DFT results

GGA-PBEsol gives BeAg2HfTe3Se (P1) an atomic volume of 27.5 Å^3/atom. GGA-PBEsol predicts that AgAl$_{3}$As$_{2}$Te$_{2}$ (P$\bar{4}$m2) (biaxially strained by -0.8% in the (100) plane) (remark: doubtful) has a total (electronic + ionic) dielectric constant of 11.3.